Task: estimate the r2SCAN+rVV10 result for a surface Ir atom (bonded to 9 Ir, and to O of the adsorbate; 1.2 Å below the adsorbate-free surface's top heavy atom) beside intact adsorbed SiMe3(OH) on Ir(111) surface with a 1/4 ML (2×2) oxygen overlayer in fcc hollow sites (areal coverage of 0.98 per square nanometer).
Answer: shortest bond length Ir-Ir 2.70 Å, longest bond length Ir-Ir 2.74 Å and bond length Ir-O (to the adsorbate) 2.20 Å